DFT results

r2SCAN, from the optical spectrum run on BaPd2Ge2 [I4/mmm, tetragonal] finished: Drude plasma energy ħω_p = 4.90 eV
r2SCAN, from the optical spectrum run on Ti2CO [R-3m] finished: Drude plasma energy ħω_p = 5.74 eV
r2SCAN, from the optical spectrum run on Y2MgAl3 [R-3m, rhombohedral] finished: Drude plasma energy ħω_p = 3.94 eV
r2SCAN+rVV10, from the optical spectrum run on Cs2AgCl4 [I4/mmm, tetragonal] finished: Drude plasma energy ħω_p = 1.78 eV